Calculated properties

Formula & Symmetry & System & Functional & Remark & Result \\
\hline
monoclinic HfO2(-111) hydroxylated to 2.3 bridged and 2.3 terminal OH groups/nm² & - & Br atom (bonded to Si) of intact adsorbed SiBr4, surface coverage 0.76 nm⁻² & HSE06 ΔSCF on r2SCAN+rVV10 geometries & its lab check passed, but had no case like this; partly dissociated, with a bond stretched by over 18%; at best metastable, as a reacted form is lower & core-level Br 3d5/2 binding energy (from the vacuum level of the adsorbate-free surface, calibrated to one measured line) 73.86 eV \\
I loss from adsorbed CH3CH2I to give C2H5* and I* on Ir(111) after preadsorption of 1.9 C5H5 per nm² & - & 1.61 nm² surface supercell & RPBE//rev-vdW-DF2 & not checked against measurements; the layer has a lower arrangement that the search missed & reaction energy (each species adsorbed separately) -0.93 eV \\
short-circuited TiN(111)/AlN(0001)/TiN(111) capacitor with a wurtzite film and Ti-terminated electrodes & - & 8 cation planes thick, rock-salt TiN strained to fit the film, abrupt single-domain model, with 1 N added for each outermost cation at its top interface, polarized toward the top interface & r2SCAN+rVV10 & not checked against measurements & out-of-plane polarization in the film's middle as a share of the bulk's 102 % \\
cubic Al & Fm-3m & randomly placed Ir atoms on Al sites, 2.9 defects per 100 lattice sites, static lattice, directionally averaged & PBEsol + Kubo-Greenwood & - & residual resistivity 11.5 μΩ cm; residual resistivity per defect concentration 4.0 μΩ cm per % of sites \\
intermediate of the gas-phase ligand exchange Co(acac)2 + BCl3 → Co(acac)Cl + BCl2OC(CH3)(CHC(CH3)(O)) & - & quartet, with both the old and the new bonds; acac: acetylacetonate & ωB97X-D3(BJ) & - & B-O distance (bond that the reaction forms) 1.48 Å; B-O Mayer bond order (bond that the reaction forms) 0.77 \\
zinc-blende SZn & F-43m & Ag-on-Zn substitution adjacent to the H interstitial, charge 0, atom: S with 3 Zn at 2.29 to 2.31 Å and 1 Ag at 2.42 Å, 2.4 Å from the defect & r2SCAN ΔSCF & such values missed their lab check, which had only other elements & core-level S 2p binding-energy shift (relative to the perfect crystal) -0.33 eV; initial-state part of the S 2p shift (relative to the perfect crystal) -0.30 eV; final-state (screening) part of the S 2p shift (relative to the perfect crystal) -0.03 eV \\
Ge DB (Ge_2Si back-bonded) near SiO2/relaxed Si0.25Ge0.75(001) & - & 0.5 Å into the Si0.25Ge0.75 from interface 2, total charge 0, reaction: Ge• + NH3 → Ge-NH2 + H & r2SCAN + harmonic transition-state theory & one path at one site in one model; the bonds that change differ from those named; the released atom ends up bonded, not free; only H's modes are counted; no tunnelling; not checked against measurements & kinetic isotope effect on the reverse rate, hydrogen over deuterium (at 125 °C) 2.2; kinetic isotope effect on the reverse rate, hydrogen over deuterium (at 400 °C) 1.7 \\
near-interface Ga dangling bond backed by three As, Al2O3 on In0.5Ga0.5As(110) & - & 0.8 Å into the In0.5Ga0.5As from interface 2, the lower (110) face of In0.5Ga0.5As against Al2O3, total charge 0, reaction: Ga• + HF → Ga-F + H & r2SCAN+rVV10 & one path at one site in one model; not checked against measurements & reaction energy from separated reactants to separated products 0.49 eV \\
H-terminated Si(110) (one H per surface Si atom) & - & etch step (*Si)(*SiH)2Si• + PF5(g) → (*Si)(*SiH)2SiF + PF4(g) (the dangling bond taking F from PF5), 1.25 nm² supercell & r2SCAN+rVV10 & - & change in the cell's outward dipole (at the transition state, from the surface before the step) -0.39 e Å; Hirshfeld charge of the reacting Si atom (at the transition state) 0.10 e; Hirshfeld charge of the reacting P atom (at the transition state) 0.50 e; Hirshfeld charge of the reacting F atom (at the transition state) -0.11 e; change in the cell's outward dipole (after the step, with any gaseous product gone, from the surface before the step) -0.09 e Å \\
reaction Al(N(CH3)2)2F* → Al(N(CH3)2)F* + N(CH3)2* on Al-terminated D023-ZrAl3(110) & - & - & RPBE//rev-vdW-DF2 & this method puts whole depositions too far uphill & reaction energy (each species adsorbed separately) -0.24 eV \\
bare NiSi(010), in the setting Pnma, whose b is the shortest axis & - & surface Ni atom (bonded to 4 Si, and to I and Ti of the adsorbate; 0.2 Å above the adsorbate-free surface's top heavy atom) beside reacted TiI4 (split into I2Ti (on Ni and Si), I (on Si) and I (on Ni)), coverage 0.89 per nm² & r2SCAN ΔSCF on r2SCAN+rVV10 geometries & its lab check passed, but had no case like this; the thin slab distorts; the surface is metastable, as it has a lower form; its calibration, in a metal, may not carry over; other products may be lower & core-level Ni 2p3/2 binding energy (from the Fermi level, calibrated to one measured line) 853.00 eV \\
Ta self-diffusion along the Σ7 (321)[-111] symmetric tilt grain boundary in bcc Ta & - & - & r2SCAN & this method missed its lab check; metastable, as the host can rebuild around the defect; may depend on the cell's width & activation energy in the easiest direction minus the bulk's -1.80 eV \\
near-interface V_O, SiO2 on the polar faces of GaN & - & 3.0 Å into the amorphous SiO2 from interface 1, the Ga face, (0001), of GaN against SiO2, total charge 0, reaction: among the atoms of Si-Si + HF, a step that breaks Ga-F, Si-Si and O-H and forms Ga-H, Si-F and Si-F & r2SCAN+rVV10 & one path at one site in one model; a more direct path may be much lower; more than one step, with one saddle converged; not checked against measurements & energy of the transition state relative to the neutral site alone and HF in the gas -0.05 eV \\
gaseous AlH(NH2) & - & name: amidohydridoaluminium & binary-encounter-Bethe (BEB) theory on G0W0 levels//ωB97X-D3(BJ) & not checked against measurements & electron energy at the peak of the ionization cross section 60 eV \\
free-standing Hf0.5Zr0.5O2 slab (parent phase: polar orthorhombic Pca21, orientation: (010), cation layers: 6) & - & polar axis c, Hf and Zr in alternate planes, 2×1 cell, bare, doped with 1 Ge for Hf per 53 Å² cell, dopants in the middle layers & r2SCAN+rVV10 & not checked against measurements & mean change on doping in the bond vectors of cation layer 1 (counted from the surface, mean of both faces) 0.10 Å; mean change on doping in the bond vectors of cation layer 2 (counted from the surface, mean of both faces) 0.21 Å; mean change on doping in the bond vectors of cation layer 3 (counted from the surface, mean of both faces) 0.41 Å \\
BHCl2 on Rh(100) & - & - & detailed balance with unit sticking on rev-vdW-DF2 & this method missed its lab check on binding energies & log10 of the desorption rate constant in s⁻¹ (200 °C) -4.1; log10 of the desorption rate constant in s⁻¹ (300 °C) -0.5; log10 of the desorption rate constant in s⁻¹ (400 °C) 1.9 \\
tetragonal O4SiZr & I41/amd & Cu interstitial, in the most stable geometry along its diffusion pathway & PBEsol & the supercell may bias an open shell's anisotropy; not checked against measurements & lowest principal value of the elastic dipole (positive if it expands the crystal) (charge +2, Fermi level at the valence band top) 6.8 eV; middle principal value of the elastic dipole (positive if it expands the crystal) (charge +2, Fermi level at the valence band top) 10.2 eV; highest principal value of the elastic dipole (positive if it expands the crystal) (charge +2, Fermi level at the valence band top) 13.4 eV \\
CHCHCHCHCO(ads) → CCHCHCHCO(ads) + H(ads) on the Pt(111) surface & - & - & RPBE//rev-vdW-DF2 & not checked against measurements & reaction energy (each species adsorbed separately) 0.02 eV \\
a shorted capacitor of wurtzite Al0.67Sc0.33N (0001) between W(110) electrodes & - & 8 cation planes thick, ordered alloy with zigzag chains of the rarer cation, bcc W strained to fit the film, abrupt single-domain model, with 2/3 N added for each outermost cation at its top interface, polarized toward the top interface, planes counted from the interface that the polarization points away from & r2SCAN+rVV10 & not checked against measurements & mean cation Bader charge in cation plane 1 2.18 e; mean cation Bader charge in cation plane 2 2.22 e; mean cation Bader charge in cation plane 3 2.22 e; mean cation Bader charge in cation plane 4 2.22 e; mean cation Bader charge in cation plane 5 2.22 e; mean cation Bader charge in cation plane 6 2.22 e \\
hexagonal VN (vanadium nitride) & P-6m2 & vacancy-assisted Pt migration, on the V sublattice, in a pair with one V vacancy & RPBE on r2SCAN geometries & the same calculation in r2SCAN missed its lab check; a structure wasn't relaxed in its final electronic state & activation energy of diffusion at a fixed vacancy concentration 1.93 eV \\
cubic Au & Fm-3m & B trapped at a vacancy, B coordinated by 5 Au, vacancy formation energy included, relative to α-rhombohedral boron & PBEsol on rescaled r2SCAN geometries & not checked against measurements & solution energy (without zero-point energy) 2.12 eV \\
beta-N4Si3 & - & B interstitial & r2SCAN & - & Bader charge of the B atom (defect charge -4) -2.55 e \\
P-site-doped BP (F-43m) with 6.7×10²⁰ Si atoms per cm³ (1.56% of that sublattice) & - & neutral dopants in a periodic supercell, undoped r2SCAN lattice parameters, without SOC & HSE06 on r2SCAN geometries & this method missed its lab check & calculated change in the band gap (undoped host with as many holes in jellium) -0.015 eV; optical effective mass (undoped host with as many holes in jellium) 0.394 m_e; unscreened plasma energy (undoped host with as many holes in jellium) 1.53 eV \\
gas-phase reaction of Ir(hfac)(CO) with CH3CH2I to give Ir(C2H5)(hfac)I(CO) & - & hfac: hexafluoroacetylacetonate & r2SCAN-D4//ωB97X-D3(BJ) & the same calculation in ωB97M-V missed its lab check on activation energies; backside and radical paths weren't searched & activation enthalpy at 298 K (from separated reactants, singlet path) -85.4 kJ/mol \\